Computed values

crystal	system	method	remark	surface excess stress per side of the slab, parallel to the 5.04 Å cell axis (negative if compressive) [N/m]	half the slab's total excess 2D stress perpendicular to the 5.04 Å lattice vector (tensile positive) [N/m]	absolute in-plane excess shear stress per surface parallel to the 5.04 Å cell edge [N/m]
Pca2_1 Hf0.5Zr0.5O2 (101) slab in vacuum (8 cation layers)	polar axis c, Hf and Zr in alternate planes, with 3 × (O replaced by 2 F) on each face per 37 Å² cell	r²SCAN+rVV10	not checked against measurements; includes the effect of the field from its faces' net charge	-0.75	-2.17	1.86